Calculations on the reaction N-SiH2(NEt2)* + N2H4 → N-SiH2(NHNH2)* + HNEt2 (co-reactant's ligand exchange; following N-H* + SiH2(NEt2)2 → N-SiH2(NEt2)* + HNEt2; the grafted Si is bonded to one NH of the surface) on β-Si3N4(0001) surface with 6.0 NH2/nm² and 6.0 NH/nm² (1.50 nm² supercell) with transition-state theory on HSE06-D3(BJ)//r2SCAN+rVV10 with a ωB97M-V cluster correction (remark: r2SCAN+rVV10 missed its lab check on barriers) yield a log10 surface reaction rate constant (s⁻¹, from the adsorbed state, 300 °C) of -1.0 and a log10 surface reaction rate constant (s⁻¹, from the adsorbed state, 400 °C) of 0.9.
With LAK ΔSCF on r2SCAN geometries, we obtain for the metal atom (of those within 4 Å) whose 1s level changes most at an O vacancy (charge +2) in amorphous multicomponent oxide with In, Ga and Zn cations in a mole ratio of 4:2:3 (remark: not checked against measurements; a learned potential made the glass; some sites include a lasting rearrangement of the glass) a site-to-site variation (1σ) in the In 3d core-level shift across the 11 sites where the atom in question is In of 0.23 eV.
Calculations on a hydroxyl's O at interstitial H (charge +1) in amorphous indium gallium oxide with an atomic In:Ga ratio of 1:1 with r2SCAN with half a core hole (remark: such values missed their lab check; a learned potential made the glass; some sites include a lasting rearrangement of the glass) yield an O K-edge absorption onset shift relative to the same atom without the defect, maximum over 32 sites of 2.71 eV, a standard deviation (1σ) of the O K-edge absorption onset shift over 32 sites of 0.47 eV, a ΔE_onset(O K-edge), defect minus pristine at the same atom, mean of 5 sites bonded to 2 In of 2.18 eV, a site-averaged O K-edge onset shift ΔE_onset for O bonded to 2 In and 1 Ga (9 sites, relative to the same atom in the defect-free cell) of 2.03 eV, a ΔE_onset(O K-edge), defect minus pristine at the same atom, mean of 5 sites bonded to 3 In of 2.17 eV and a site-averaged O K-edge onset shift ΔE_onset for O bonded to 1 In and 1 Ga (9 sites, relative to the same atom in the defect-free cell) of 1.71 eV.
Calculations on the ligand transfer F* + SiH2Cl2 → Cl* + SiH2FCl, which hands Cl to a top Ga atom (originally bonded to 3 F and 2 O) on (010) surface of fluorinated β-Ga2O3, 11.6 F atoms/nm² (1.37 nm² surface cell) with ωB97M-V//r2SCAN+rVV10 (remark: r2SCAN+rVV10 missed its lab check on barriers; a lower path may exist; the surface is metastable, as it has a lower form) yield an activation energy from the adsorbed state of 0.06 eV, a relative energy of the transition state, with the separated reactants as zero of -0.76 eV and a reverse activation energy from the adsorbed products of 0.20 eV.